Calculated properties

Calculations on La-doped polar orthorhombic (Pca2_1) Hf0.5Zr0.5O2 with La on 6.25% of cation sites, compensating vacancies on 1.56% and uncompensated vacancies on 3.12% of the O sites (fully relaxed (zero stress), one Hf15Zr15La2O61 SQS realization, single ferroelectric domain, Voigt axes 1 ∥ long lattice vector and 3 ∥ P counted from fluorite) with r²SCAN (remark: not checked against measurements) yield a piezoelectric coefficient d33 of -2.7 pm/V, a piezoelectric coefficient d31 of -3.0 pm/V, a piezoelectric coefficient d32 of -2.7 pm/V, a piezoelectric coefficient d15 of -4.4 pm/V, a piezoelectric coefficient d24 of 6.1 pm/V and a d33,f piezo coefficient of a clamped thin film (c-axis direction) of -4.49 pm/V.
Calculations on Pca2₁ HfO2 with Y on 3.12% and Ta on 3.12% of the cation sites (fully relaxed (zero stress), one Hf30YTaO64 SQS realization, single ferroelectric domain, Voigt axes 1 ∥ long lattice vector and 3 ∥ P counted from fluorite) with r²SCAN (remark: not checked against measurements) yield a piezoelectric coefficient d33 of -1.6 pm/V, a piezoelectric coefficient d31 of -4.1 pm/V, a piezoelectric coefficient d32 of -1.7 pm/V, a piezoelectric coefficient d15 of -3.3 pm/V, a piezoelectric coefficient d24 of 6.8 pm/V and a d33,f piezo coefficient of a clamped thin film (c-axis direction) of -3.24 pm/V.
Calculations on wz-GaN:Be,Zr with 8.33% Be and 8.33% Zr as percentages of all cation sites (σ = 0, monodomain, single SQS configuration, Ga40Be4Zr4N48) with HSE06 (remark: the same calculation in r2SCAN+rVV10 missed its lab check) yield a piezoelectric coefficient d33 of 4.2 pm/V, a piezoelectric coefficient d31 of -1.9 pm/V, a piezoelectric coefficient d15 of -2.8 pm/V and a d33,f piezo coefficient of a clamped thin film (c-axis direction) of 3.00 pm/V.
Calculations on polar orthorhombic (Pca21) ZrO2 with C on 6.25% of the cation sites (fully relaxed (zero stress), one Zr30C2O64 SQS realization, single ferroelectric domain, Voigt axes 1 ∥ long lattice vector and 3 ∥ P counted from fluorite) with r2SCAN+rVV10 (remark: not checked against measurements) yield a piezoelectric coefficient d33 of -0.8 pm/V, a piezoelectric coefficient d31 of -2.5 pm/V, a piezoelectric coefficient d32 of -2.6 pm/V, a piezoelectric coefficient d15 of -2.5 pm/V, a piezoelectric coefficient d24 of 7.7 pm/V and a d33,f piezo coefficient of a clamped thin film (c-axis direction) of -2.38 pm/V.